Simulation summary

* B4 Fe2 Ir2 Rh1 Y2 (Fmmm), Ir-193 Mossbauer data: r²SCAN Mössbauer quadrupole splitting of iridium 3.62 mm/s, principal EFG component Vzz at the Ir site 23.4 ×10²¹ V/m², quadrupole asymmetry parameter for iridium 0.05
* a-Al₀.₈Zr₀.₂O₁.₆ deposited on 4H-SiC: r²SCAN (remark: a learned potential made the glass) insulator density 3.479 g/cm³, optical dielectric constant of the insulator 3.009
* InNbO4 (P2/c), interstitial Nb, in the growth that favours it most: r2SCAN with HSE06 band edges formation energy at the VBM for charge state +5 -12.89 eV, formation energy at the VBM for charge state +4 -10.01 eV, formation energy at the VBM for charge state +3 -6.89 eV, formation energy at the VBM for charge state +2 -3.72 eV, formation energy at the VBM for charge state +1 -0.14 eV, formation energy at the VBM for charge state 0 3.93 eV
* Cd5 S4 Te1 (I4̄m2): HSE06+SOC intrinsic Seebeck coefficient along the a axis at 600 K -461 μV K⁻¹, Sc (undoped, 600 K) -1091 μV K⁻¹
* Ba2 La1 O6 Ta1 (P2₁/c), lanthanum-on-tantalum antisite defect (La_Ta): r2SCAN with HSE06 band edges (remark: further charges may be stable) ZPL energy for electron capture by the 0 charge state 3.68 eV
* Ag2AuSbTe4 (P2/m), 197Au Mössbauer spectrum: r2SCAN+rVV10 Mössbauer quadrupole splitting of gold -2.56 mm/s, principal EFG component Vzz at the Au site -24.1 ×10²¹ V/m², quadrupole asymmetry parameter for gold 0.05
* PtSn₄/AlGaAs₂(110) Schottky junction: r²SCAN interface energy E_int 0.67 J/m^2
* As2 Mn1 Sc3 Zr3 (P6̄2m): r2SCAN+SOC magnetocrystalline anisotropy K -0.045 MJ/m³, MAE -0.052 meV per magnetic atom
* As1 In2 P1 (I4̄2d), arsenic-site vacancy (V_As): DD-RSH-CAM (remark: further charges may be stable) E(3+/1+) - E_VBM 0.10 eV, E_CBM - E(3+/1+) 0.87 eV, E(1+/1-) - E_VBM 0.89 eV, E_CBM - E(1+/1-) 0.08 eV
* Ge2 Sb2 Se5 (P3̄m1), mobile holes (h⁺): HSE06+SOC Seebeck coefficient S at T = 600 K and doping concentration 1e+21 cm⁻³ 87 μV K⁻¹
* As4 Co6 Zn1 (P6̄m2): r2SCAN+SOC magnetocrystalline anisotropy K 0.34 MJ/m³, MAE 0.098 meV per magnetic atom, anisotropy field Ba 3.7 T, hardness parameter κ 2.82, upper limit of the energy product 11 kJ/m³
* a-Ti₀.₈Y₀.₂O₁.₉ deposited on InGaP₂: r²SCAN (remark: a learned potential made the glass; this method failed its lab check) insulator density 3.843 g/cm³, optical dielectric constant of the insulator 4.634
* trigonal Ge₂Sb₂Te₅(0001) covered by monoclinic Co₂Al₉(101): r2SCAN+rVV10 (remark: this method failed a lab check: work of separation) interface separation energy 0.84 J/m^2
* In1 O3 Sc1 (R3̄): r²SCAN hole polaron effective mass 6.8 m_e
* Ag2 As1 O6 V1 (P1̄), interstitial arsenic (Asᵢ): r2SCAN with HSE06 band edges (remark: further charges may be stable) number of unpaired spins in charge state +2 1
* MoNiIr (P21/m): r²SCAN principal EFG component Vzz at the Ir site -7.68 ×10²¹ V/m², quadrupole asymmetry parameter for iridium 0.65, absolute value of the nuclear quadrupole coupling constant of iridium 151 MHz, Ir NQR frequency ν_NQR (highest line) 80.9 MHz
* Pd3AuTe6 (R3), 197Au Mössbauer spectrum: r2SCAN+rVV10 Mössbauer quadrupole splitting of gold 0.42 mm/s, principal EFG component Vzz at the Au site 3.95 ×10²¹ V/m², quadrupole asymmetry parameter for gold 0.00
* LuCo3 (R-3m): r²SCAN energy above the convex hull 5 meV atom⁻¹, electronic DOS g(EF) 0.68 per eV per atom, unrenormalised electronic heat capacity coefficient 6.40 mJ/(mol K²)
* L-Mg₂NF, nitrogen-site carbon (C_N): r2SCAN with HSE06 band edges (remark: further charges may be stable) FWHM at 300 K of the luminescence from electron capture by a centre of charge 0 0.61 eV
* Br1 Cl2 In1 Mn1 (P2₁/m): r2SCAN+SOC m_orb(Mn) for M ∥ [−0.18 1 −0.36] 0.010 μ_B, m_orb(Mn) for M ∥ [0.61 0.75 1] 0.009 μ_B
* MnCuAl2 (P4/mmm): r2SCAN+SOC manganese orbital moment m_orb for S ∥ c 0.015 μ_B, orbital contribution to the Mn magnetic moment with spins oriented along the a axis 0.016 μ_B
* Au1 Pd3 Sn1 (Cmcm), Au-197 Mossbauer data: r²SCAN Mössbauer quadrupole splitting of gold -1.62 mm/s, principal EFG component Vzz at the Au site -14.7 ×10²¹ V/m², quadrupole asymmetry parameter for gold 0.49
* Ba1 F4 Mg1 (Cmc2₁), interstitial fluorine (Fᵢ), in the growth that favours it most: r2SCAN with HSE06 band edges formation energy for EF in the middle of the band gap -0.39 eV
* cubic double perovskite Ba₂YTaO₆, tantalum-site tungsten (W_Ta): r2SCAN with HSE06 band edges (remark: further charges may be stable; The perfect crystal gains by a distortion that a defect or a carrier set off in another calculation, so it is probably unstable at 0 K, and these numbers are for the undistorted form) ZPL for capture of a valence-band hole (initial charge state 0) 3.99 eV, Franck-Condon shift dFC for capture of a hole by a center of charge 0 0.98 eV, mean phonon energy Eph for capture of a hole by the 0 charge state 84 meV, peak photon energy emitted if hole capture by the 0 charge state is radiative 3.01 eV, full width at half maximum of the emission band at 300 K for hole capture at charge 0 0.70 eV